| formula | symmetry | method | magnetic moment per atom [μ_B/atom] |
|---|---|---|---|
| LiMg2In3 | Pmma | DFT (r2SCAN) | 0.00 |
| Si8BSb | I-4 | DFT (r2SCAN) | 0.00 |